DFT results

CaCu12 (space group C2/m), neutral Cu vacancy (site 3 of 3), 26-atom cell / r2SCAN+D3(BJ)-ATM / density of states N(E) averaged over approximately E_F ± 0.4 eV: 0.308 states/eV per atom
Hf2Pd2Te7Cl (space group P-3m1), middle pair / rVV10 / density of states N(E) averaged over approximately E_F ± 0.4 eV: 0.596 states/eV per atom
Sr2Pd4Sn3As (space group P-4m2), Ag replacing Pd (site 3 of 3), 1 in 16 / r2SCAN+rVV10 / density of states N(E) averaged over approximately E_F ± 0.4 eV: 0.449 states/eV per atom
Mg4CuIn (space group C2/c), Sn substituting for Mg (13-fold site), 1 in 16 / r2SCAN+rVV10 / density of states N(E) averaged over approximately E_F ± 0.4 eV: 0.357 states/eV per atom